According to r2SCAN+rVV10, NiP2S6Zn [P2/m, #10] has an interlayer sliding barrier of 1.24 meV/Å^2.

At the r²SCAN level, Fe3Co4Ga [Im-3m] shows a max. atomic moment of 3.05 μB, a spontaneous magnetization of 1.89 T, a spin polarization ratio at the Fermi energy (absolute value) of 64 % and a magnetic energy difference ΔE = E_other − EFM (lowest-energy other order) of 199 meV per magnetic atom.

According to r²SCAN, CaO5Sr4 [P3m1, #156] has a total magnetic moment per atom of 0.0 μ_B/atom.

According to r²SCAN, lithium calcium silicate [I-42m, #121] has a heat of formation of -2.9 eV atom⁻¹.

At the r²SCAN level, K2N2O5 [P-1, #2] shows a G of 7 GPa and a Young's modulus E of 19 GPa.

According to r²SCAN, N3RbZr2 [P-3m1, #164] has a volume of 15 Å³ per atom.

At the r²SCAN level, O12Te2Ti3 [P-31c, #163] shows a G of 63 GPa and a Young's modulus E of 160 GPa.

According to HSE06, chalcopyrite BeCN2 [I-42d] has a heat of formation of -0.4 eV atom⁻¹.

According to r2SCAN for the defects, against the other code's G0W0 band edges, Ac3AlO6 [Cmc2_1, #36] has a p-type doping limit above the G0W0 VBM of 1.51 eV.

At the a fit to the RPA's screening (on r2SCAN's bands) level, AsGe2P3Zn2 [C2, #5] shows an inverse range of the dielectric screening of 1.24 Å⁻¹.

At the PBEsol level, the (2-21) surface of N4ScTi5 [P-1, #2] shows a work function Φ of 3.2 eV.

According to r²SCAN, the (010) surface of Ge3O8Zn2 [C2/c, #15] has a γ_surf of 1.1 J/m².